We ran PET-OMAD-S (machine-learned potential) on cubic RhSc2Zn (Fm-3m) and found that its formation energy is -0.68 eV per atom. We ran B3LYP on tetragonal Cd4MgSe5 (I-4) and found that its calculated bandgap energy is 2.14 eV. When tetragonal InSc2Zr (P4/mmm) is calculated with HISS, the volume per atom is 23.2 Å³/atom. We ran hybrid DFT (HSE06) on triclinic AlIn4P4Sb (P1) and found that its ω_max(Γ) of the simulation cell is 411.2 1/cm and its formation energy referenced to the I-4 phases of In5P4Sb and Al5P4Sb is 2.864 meV atom⁻¹. We ran r2SCAN+D3(BJ) on trigonal CSe2TaV (P3m1) (+1.5% isotropic strain within the (11-20) plane) and found that its εzz (z normal to the (11-20) plane) is -0.344 %. When Hf3Zn2Ga (P-3m1) is calculated with r2SCAN+SOC, the volume per atom is 17.8 Å³/atom. When monoclinic AlGaIn2Sb4 (Pm) is calculated with DFT (PBEsol), the calculated bandgap energy is 0.00 eV. We ran MEAM (force field) on B2 NiMn (Pm-3m) (+4.5% uniaxial strain along [001]) (remark: without LO-TO splitting) and found that its top zone-centre optical mode is 336 1/cm. We ran MACE-MPA-0 (machine-learned potential) on tetragonal Cl3Li7O2 (I4/mmm) and found that its volume per atom is 13.1 Å³/atom. We ran hybrid DFT (HSE06) on MgTaCu2 (Pmmm) and found that its formation energy is 0.07 eV per atom. We ran PET-MAD-S 1.6 (machine-learned potential) on orthorhombic KSSeTl (Ima2) (+0.75% [010] uniaxial strain) and found that its volume per atom is 28.2 Å³/atom. We ran DFT (LDA) on monoclinic CdInTi10 (C2/m) (-2% [100] uniaxial strain) and found that its electronic DOS in a window of about ±0.4 eV centered on the Fermi energy is 1.393 states/eV per atom, its E(ε) − E(0) is 0.820 meV atom⁻¹ and its longitudinal stress in uniaxial tension (+) or compression (−) is -0.673 GPa. We ran DFT (r2SCAN) on rhombohedral Si3Sn (R3m) (in the GeSi3 lattice) and found that its electronic DOS in a window of about ±0.2 eV centered on the Fermi energy is 0.040 states/eV per atom. When K2PtF4Cl2 (I4/mmm) is calculated with TPSS, the calculated bandgap energy is 2.04 eV. When tetragonal BiCu2LaO2S2 (P4mm) is calculated with hybrid DFT (HSE06) (remark: without LO-TO splitting), the top zone-centre optical mode is 469 1/cm. When trigonal AgGa2Pd2 (P-3m1) is calculated with hybrid DFT (HSE06), the lowest zone-center optical phonon frequency (negative if imaginary) is 77.60 1/cm. We ran DFT (PBEsol) on tetragonal magnesium selenide (MgSe) (P42/mnm) and found that its total (electronic + ionic) dielectric constant is 7.0. We ran DFT (r2SCAN) on rhombohedral AgH3N3C3O3Cl (R3m) and found that its lowest zone-center optical phonon frequency (negative if imaginary) is 17.12 1/cm, its direction-averaged optical dielectric constant is 2.670, its zero-frequency electronic refractive index (directional average) is 1.634 and its birefringence n∥ − n⊥ relative to the optic axis is -0.228. We ran hybrid DFT (HSE06) on tetragonal CuIn3P2Te2 (P-4m2) and found that its calculated direct gap Eg,dir is 0.833 eV. We ran DFT (r2SCAN) on tetragonal HfNi2Si2 (I4/mmm) and found that its resistivity ρ at 300 K is 12.1 uOhm cm. We ran DFT (PBEsol) on monoclinic O7Sc2SnTi (Cm) and found that its G_Hill is 43.28 GPa, its VRH-averaged elastic modulus E is 116.7 GPa, its Poisson's ratio νH in the Hill approximation is 0.349, its polycrystalline longitudinal elastic wave velocity vl is 6.763 km s⁻¹ and its polycrystalline shear wave velocity is 3.261 km s⁻¹. When rhombohedral Ga2I6Sn (R3) is calculated with DFT (r2SCAN) (remark: doubtful: it includes the strain energy of another functional's geometry), the formation energy is -0.73 eV per atom. Measurements on unstrained AgGaO2 (β, Pna21) find a band gap of 2.1 eV. We ran hybrid DFT (HSE06) on tetragonal silver gallate (AgGaO2) (I-42d) (+2.4% [110] uniaxial strain, lateral dimensions fixed) and found that its calculated direct gap Eg,dir is 1.796 eV, its E(ε) − E(0) is 3.745 meV atom⁻¹ and its longitudinal stress in uniaxial tension (+) or compression (−) is 3.494 GPa. We ran DFT (PBEsol) on monoclinic Cd2SSeTeZn (Cc) and found that its orientationally averaged effective hole mass (harmonic average) is 0.239 mₑ, its G_Hill is 18.60 GPa, its VRH-averaged elastic modulus E is 50.11 GPa, its ω_max(Γ) of the simulation cell is 296.1 1/cm, its formation energy referenced to the Cmc21 phases of Cd2ZnSeTe2 and Cd2ZnSeS2 is 7.397 meV atom⁻¹ and its Poisson's ratio νH in the Hill approximation is 0.347.